Calculated properties

Cl segregated at the Σ3 (111)[1-10] symmetric tilt grain boundary in fcc Cu (1 solute atom per 0.66 nm²) was studied in RPBE (remark: the same calculation in r2SCAN missed its lab check), where its lowest segregation energy, referenced to a substitutional site in bulk Cu (negative values favour segregation) equals 0.01 eV.